With r²SCAN, we obtain for Bi(HSO4)3 (P63) an electrons per atom (filled shells, S 3p) of 1.3, a band centre from the valence band top (filled shells, S 3p) of -6.30 eV, an electrons per atom (filled shells, O 2p) of 4.9 and a band centre from the valence band top (filled shells, O 2p) of -3.06 eV.